Computed values

* aniline adsorbed on graphite(0001), associative (non-dissociative) adsorption at 0.77 nm⁻²: r2SCAN+rVV10 adsorption energy, defined as E(adsorbate/surface) − E(surface) − E(free adsorbate) -0.61 eV
* amorphous In-Ga mixed oxide with a molar In-to-Ga ratio of 1:5, Ga atom (with a share of the trapped electrons; neighbours O at 1.90, 1.96 and 2.08 Å; nearest metal In at 2.66 Å; 1.69 Å from the defect) at an O vacancy holding one H (charge -1; as H on metal; the missing O was bonded to 1 In and 2 Ga; nearest metals Ga at 1.7 Å, In at 1.9 Å, Ga at 2.1 Å, Ga at 3.1 Å and Ga at 3.6 Å): DFT (r2SCAN) (remark: such values missed their lab check; a learned potential made the glass; metals trap two of the electrons, and in HSE06 such forms are almost never as stable as charge +1) ⁷¹Ga quadrupolar coupling constant C_Q -37.5 MHz, η_Q 0.43